Calculated properties

CeNb3O9 (Pmmm) by r²SCAN => cell volume per atom 14.0 Å³ per atom
trigonal Cs2H17 (P3, no. 143), spin-unpolarized by r²SCAN => cell volume per atom 15.0 Å³ per atom